First-principles data

[GGA-PBEsol] Ba2TiSnO6 (P4/mmm): calculated energy gap = 1.63 eV